According to DFT-r2SCAN, Sc₄SbTe₃ [No. 221] has a density ρ of 5.59 g/cc, an energy above the convex hull of competing phases of 55 meV/atom, a cohesive energy of 4.43 eV/atom and an electronic density of states at the Fermi level N(EF) of 0.62 per eV per atom. At the r²SCAN+rVV10 level, La3SnO [Pm-3m] shows a density ρ of 7.17 g/cc, an energy above the convex hull of competing phases of -13 meV/atom, a cohesive energy of 5.52 eV/atom and an electronic density of states at the Fermi level N(EF) of 0.89 per eV per atom. According to DFT-PBEsol, La₂AlI₃ [No. 164] has a density ρ of 5.19 g/cc, an energy above the convex hull of competing phases of 34 meV/atom and an electronic density of states at the Fermi level N(EF) of 0.37 per eV per atom. According to DFT-HSE06, InP8N14 [Pmm2] has a density ρ of 3.14 g/cc and an energy above the convex hull of competing phases of -1 meV/atom.